Calculated properties

RPBE//rev-vdW-DF2 run on an adlayer of TiCp on Al-terminated Al3Ti(110), 1.87 nm² cell (remark: not checked against measurements) finished: adlayer formation energy per adsorbate at 0.5/nm², with bulk Ti, gaseous CH4 and gaseous H2 as reference states = 4.95 eV, adlayer formation energy per adsorbate at 1.1/nm², with bulk Ti, gaseous CH4 and gaseous H2 as reference states = 5.12 eV, adlayer formation energy per adsorbate at 2.1/nm², with bulk Ti, gaseous CH4 and gaseous H2 as reference states = 5.16 eV, adlayer formation energy per adsorbate at 2.7/nm², with bulk Ti, gaseous CH4 and gaseous H2 as reference states = 5.31 eV, adlayer formation energy per adsorbate at 3.2/nm², with bulk Ti, gaseous CH4 and gaseous H2 as reference states = 5.51 eV